Calculated properties

## BaCaSi in P4/nmm
HSE06 results
computed E_g (direct): 0.42 eV
computed band gap with SOC: 0.40 eV

## KLaTh2Te4 in R-3m
PBEsol results
V/N: 33 A^3/atom